With r2SCAN+rVV10, we obtain for Zr$_3$PTe$_3$ in No. 11 (remark: metallic, and in good metals electrons carry most of the heat) a K/G of 1.46, a longitudinal speed of sound of 4.27 km/s, a shear wave velocity of 2.56 km/s, an average acoustic velocity of 2.83 km/s, a characteristic Debye temperature Θ of 287 K and a κ$_{ph}$,min of 0.61 W m⁻¹ K⁻¹.
With r²SCAN, we obtain for Sc2PdZn6 in C2/m (remark: metallic, and in good metals electrons carry most of the heat) a K/G of 3.80, a longitudinal speed of sound of 4.47 km/s, a shear wave velocity of 1.97 km/s, an average acoustic velocity of 2.23 km/s, a characteristic Debye temperature Θ of 262 K and a κ$_{ph}$,min of 0.73 W m⁻¹ K⁻¹.